Calculated properties

With r²SCAN, we obtain for amorphous Ta₇₅Si₂₅ with one added Na atom (initial guess: largest voids, structure relaxed, mean across sites) (remark: a learned potential made the glass) a Bader charge of Na at its equilibrium site of 0.70 e, a volume enclosed by the zero-flux surfaces around Na at its equilibrium site of 6.7 Å^3, a magnetic moment of Na at rest of 0.0 μ_B and a distance from Na to its nearest neighbor at rest of 2.54 Å. With r²SCAN+rVV10, we obtain for one Na atom on suspended single-layer 1H-WSe₂ with two adjacent Se2 double vacancies, each an empty column (at its adsorption site) a Bader charge of Na of 0.88 e, a m_Hirshfeld(Na) of 0.00 μ_B, a net spin magnetization of 1 μ_B and a distance of closest approach between Na and W atoms of 3.23 Å. Calculations on amorphous La₂Si₂O₇ with one added Na atom (net charge +1, mean of per-cell minimum-energy sites) with r²SCAN (remark: a learned potential made the glass) yield a Bader charge of Na of 0.88 e and a net spin magnetization of 0 μ_B. With r²SCAN, we obtain for an extra Na atom in amorphous Ta3N5 (charge +1, mean over cells) (remark: a learned potential made the glass) a Bader charge of Na at the migration saddle point of 0.81 e, a total magnetic moment at the transition state of migration of 0 μ_B, a nearest-neighbour distance of Na at the migration saddle point of 2.05 Å and an elastic strain energy of the glass network at the migration transition state of 1.50 eV. With r²SCAN, we obtain for Na substituting for Zn at the (111) coherent twin boundary in cubic ZnTe (F-43m) (rotation twin, q = -1) a sodium Bader net charge at the nearest site to the fault plane of 0.80 e, a distance between sodium and its closest atom, for Na on the site nearest the fault plane of 2.868 Å, a Bader charge of Na far from the fault of 0.80 e and a shortest interatomic distance to Na at a site far from the fault of 2.864 Å. With r²SCAN, we obtain for Na migration by the interstitial mechanism in TiN (Fm-3m) a Bader charge on Na in the most stable configuration of 0.73 e, a local magnetic moment on Na in the most stable configuration of 0.0 μ_B, a defect relaxation volume in the ground state of 17.6 Å^3, a shortest Na–N interatomic distance in the most stable configuration of 1.99 Å and a shortest Na–Ti interatomic distance in the most stable configuration of 2.19 Å. With r²SCAN+rVV10, we obtain for single Na adatom on a free-standing pristine 1H-MoTe₂ monolayer (at its adsorption site) a Bader charge of Na of 0.88 e and a distance of closest approach between Na and Te atoms of 3.07 Å. Calculations on an extra Na atom in amorphous SiO2 of low density (charge +1, mean over cells) with r²SCAN (remark: the glass is a bond-switching model) yield a Bader charge of Na at the migration saddle point of 0.94 e, a total magnetic moment at the transition state of migration of 0 μ_B, a nearest-neighbour distance of Na at the migration saddle point of 2.43 Å and an elastic strain energy of the glass network at the migration transition state of 0.34 eV. Calculations on an extra Na atom in amorphous Al2O3 (charge +1, mean over cells) with r²SCAN (remark: a learned potential made the glass) yield a Bader net charge qB of Na at the initial site of the migration path of 0.87 e, a net magnetic moment (spin) before the hop of 0 μ_B, a NN distance of Na (initial state, IS, of the migration path) of 2.25 Å and a strain energy of the glass in the initial state of migration of 0.68 eV. With r²SCAN (VASP), we obtain for interstitial Na at the (111) extrinsic stacking fault in cubic GaAs (F-43m) (charge state +1) a net Bader charge on Na at the most stable site in or next to the fault of 0.8 e, a distance from Na to its nearest As neighbor at the most energetically favorable site within or next to the fault of 2.731 Å, a Bader charge of Na far from the fault of 0.8 e and a shortest Na–Ga bond length far from the fault of 2.638 Å. Calculations on an extra sodium atom in CH₂-bridged organosilicate glass (SiCOH) with a CH₂ bridge fraction of 0.25 (net charge 0, mean of per-cell minimum-energy sites) with r²SCAN (remark: the glass is a bond-switching model; charge or spin leaves the guest in some cells) yield a Bader charge of Na of 0.60 e and a net spin magnetization of 1 μ_B. With r²SCAN, we obtain for amorphous ZrO₂ with one added Na atom (q = +1 e, averaged over the simulation cells) (remark: a learned potential made the glass) a Bader net charge qB of Na at the initial site of the migration path of 0.87 e, a net magnetic moment (spin) before the hop of 0 μ_B, a NN distance of Na (initial state, IS, of the migration path) of 2.23 Å and a strain energy of the glass in the initial state of migration of 0.47 eV. Calculations on Na adatom on a free-standing 1T-PtS₂ monolayer with a nearest-neighbour S divacancy across the layer, one vacancy in the top and one in the bottom face (at its adsorption site) with r²SCAN+rVV10 yield a Bader charge of Na of 0.89 e, a m_Hirshfeld(Na) of 0.00 μ_B, a net spin magnetization of 1 μ_B and a distance of closest approach between Na and Pt atoms of 2.98 Å. With r²SCAN, we obtain for the complex formed by a Si dopant on a Zn site and a Na dopant on a Zn site in wurtzite ZnO (P6₃mc) (charge +1, atom: Na with 4 O at 2.16 to 2.26 Å, part of the defect) a ground-state q_Bader(Na) of 0.85 e. With r²SCAN+rVV10, we obtain for single Na atom on freestanding h-BN monolayer with a 21.8° tilt grain boundary of pentagon-heptagon (5-7) pairs containing B-B bonds (initial adsorption site, atom arriving from below) a Bader charge of Na of 0.13 e, a m_Hirshfeld(Na) of 0.79 μ_B, a net spin magnetization of 1 μ_B and a distance of closest approach between Na and B atoms of 3.90 Å. Calculations on amorphous Cu₅₀Ta₅₀ with one added Na atom (initial guess: largest voids, structure relaxed, mean across sites) with r²SCAN (remark: a learned potential made the glass) yield a Bader charge of Na at its equilibrium site of 0.73 e, a volume enclosed by the zero-flux surfaces around Na at its equilibrium site of 7.0 Å^3, a magnetic moment of Na at rest of 0.0 μ_B and a distance from Na to its nearest neighbor at rest of 2.48 Å.